Simulation summary

CN2NbTi2 (space group I4/mmm, #139) by PBEsol => DOS near EF (about ±0.4 eV) 0.373 states/eV per atom
CaGa2Pt (space group Cmcm, #63), (010)-oriented surface, 15.1 Å thick by WC (remark: doubtful: it includes the strain energy of another functional's geometry) => surface formation energy 1.01 J m-2
Ta2Pd (space group Fmmm), (010) surface, 12.8 Å film by r²SCAN => surface formation energy 2.50 J m-2
Ta5TiW6 (space group C2/m, #12), neutral interstitial O, cell size N_atoms = 24 by PBEsol => DOS near EF (about ±0.4 eV) 0.653 states/eV per atom
Ba2NaO6Ru (space group Fm-3m, #225) by PBEsol+DMFT => largest persistent d-electron local moment in the paramagnet 0.496 Bohr magnetons, largest instantaneous d-electron local moment 1.748 Bohr magnetons, quasi-particle mass in units of the bare band mass 1.278
ordered YTe0.5S0.5 (space group R3m, #160), (11-20)-oriented surface, 7.9 Å thick by HSE06 (remark: doubtful: it includes the strain energy of another functional's geometry) => surface formation energy 1.00 J m-2
Cl2F2La2Se (space group R-3m, #166), neutral La vacancy, 28-atom supercell, referenced to the pure elements by r2SCAN+D3(BJ)-ATM (remark: doubtful: the cell, or its vacuum, may be too small for this result) => defect formation energy 10.50 eV
Nb4AlB (space group P4/mcc), neutral N interstitial, 24-atom cell by LDA => DOS near EF (about ±0.4 eV) 0.536 states/eV per atom
Co2IrRh (space group I-4m2, #119), (100)-oriented surface, 3.6 Å thick by r²SCAN => DOS near EF (about ±0.2 eV) 0.930 states/eV per atom, spin polarization near the Fermi level -31.91 %, max. atomic spin moment ms 2.203 Bohr magnetons
AlTa2 (space group I4/mcm, #140), (101)-oriented surface, 13.9 Å thick by r²SCAN => average nearest-neighbor distance 2.652 angstrom, z_max − z_min of the slab's atomic positions 12.45 angstrom, minimum distance between any two atoms 2.553 angstrom
ordered SrNi2Mg1.5Zn1.5 (space group Cmmm, #65) by r²SCAN => mass density 5.178 g/cc, average nearest-neighbor distance 2.658 angstrom, cell parameter a 5.673 angstrom, unit cell dimension b 9.662 angstrom, unit-cell parameter c 7.946 angstrom, mean Zn–neighbor distance (8 nearest neighbors) 2.682 angstrom
Ni2O5Y2 (space group P4_2/m, #84) by HSE06 => elastic tensor component C44 45.63 GPa, Hill-averaged Poisson ratio 0.319, aggregate compressional wave velocity VP 6.593 km/s, S-wave velocity of the polycrystalline material 3.397 km/s, θD from the mean sound velocity 503.9 K
Cr4Mo (space group I4/m, #87) by PET-OMat-S (machine-learned potential) => cell volume per atom 12.5 A^3/atom
tetragonal perovskite potassium metaniobate, Pb substitutional on K, 1-in-8 replacement by r²SCAN (remark: doubtful: the k-mesh, or the interpolation on it, may be too coarse) => cell parameter a 4.003 angstrom, unit-cell parameter c 4.005 angstrom, mean distance between the dopant and its 12 nearest neighbours 2.804 angstrom, change in average atomic volume -1.117 %
AsGa3In3N5 (space group Cm, #8), O substitutional on N (site 4 of 5), 1-in-15 replacement by PBEsol => DOS near EF (about ±0.4 eV) 0.065 states/eV per atom
AsBaCaF (space group P4/nmm, #129), (100)-oriented surface, 9.4 Å thick by r²SCAN => E_vac − E_CBM 1.75 eV